1. α-NaFeO2-type potassium bismuth sulfide: DD-r²SCANH with spin-orbit coupling difference between the lowest direct and fundamental band gaps (E_dir − Eg) in DD-r2SCANH 0.29 eV